r2SCAN + spin-orbit coupling predicts that the Mn-Rh-Zn compound MnRhZn6 [#187] has a magnetocrystalline anisotropy constant of -0.076 MJ/m³ and a magnetic anisotropy energy (MAE) of -0.051 meV per magnetic atom.

r2SCAN with HSE06 band edges gives Ir on Ti's site in rutile TiO2 [P42/mnm] (remark: further charges may be stable) an acceptor ionization energy (0/-1) of 1.86 eV and a (0/-1) defect level below the bottom of the conduction band of 1.52 eV.

r2SCAN+D3 predicts that ytterbium phosphate [#141] has a calculated Eg of 0.89 eV.

r²SCAN gives Ba2Sc2(B2O5)(BO3)2 [C2/c] (at 300 K) a 50% thermal conductivity accumulation frequency at 100 nm grain size of 60 1/cm and a 90% thermal conductivity accumulation frequency at 100 nm grain size of 306 1/cm.

r²SCAN gives GaPO3S [#1] (at 300 kelvin) a 50% thermal conductivity accumulation frequency at 100 nm grain size of 68 1/cm and a 90% thermal conductivity accumulation frequency at 100 nm grain size of 136 1/cm.

r2SCAN with HSE06 band edges predicts that Nb on W's site in Lu2WO6 [P212121] (in the growth that favours it most) has a formation energy (charge 0, Fermi level at VBM) of 1.99 eV and a formation energy (charge -1, Fermi level at VBM) of 3.24 eV.

r²SCAN predicts that SrLa2Rh [P63/mmc] has a mean Bader effective charge QB of Sr of 0.25 e, a mean Bader effective charge QB of La of 0.86 e and a mean Bader effective charge QB of Rh of -1.87 e.

r²SCAN gives SrCu2GeSe4 [#40] a root-mean-square displacement of Sr along one axis at 0 K of 0.048 angstrom, a root-mean-square displacement of Cu along one axis at 0 K of 0.053 angstrom, a root-mean-square displacement of Ge along one axis at 0 K of 0.041 angstrom and a root-mean-square displacement of Se along one axis at 0 K of 0.044 angstrom.

r²SCAN gives a neutral La vacancy in La6Mg23Sb (lanthanum magnesium antimonide) [#225] (La-rich conditions) (remark: ends as Mg on La's site beside a vacancy of Mg) a formation energy E_f of 2.56 eV.

r²SCAN gives VPd6Au5 [Immm] a V 3d electron count per atom (filled states) of 3.6, a centre of gravity of the occupied V 3d states with respect to the Fermi energy of -1.80 eV, a Pd 4d electron count per atom (filled states) of 9.4, a centre of gravity of the occupied Pd 4d states with respect to the Fermi energy of -2.38 eV, an Au 5d electron count per atom (filled states) of 9.7 and a centre of gravity of the occupied Au 5d states with respect to the Fermi energy of -4.19 eV.

r²SCAN predicts that CeOs4B4 [P42/n] has a principal component of the electric field gradient at the osmium site of 17.8 ×10²¹ V/m², an asymmetry parameter of the electric field gradient at Os of 0.70, an unsigned quadrupole coupling constant (QCC) of Os of 371 MHz, a highest zero-field quadrupole resonance frequency of the Os nuclei of 200 MHz and an asymmetry parameter of the electric field gradient at B of 0.52.

HSE06 + spin-orbit coupling gives Nb4AlC3 MAX phase an intrinsic electrical conductivity divided by the relaxation time at 300 K of 210 ×10¹⁸ per Ω m s, an intrinsic electrical conductivity divided by the relaxation time at 600 K of 210 ×10¹⁸ per Ω m s and an intrinsic electrical conductivity divided by the relaxation time at 900 K of 210 ×10¹⁸ per Ω m s.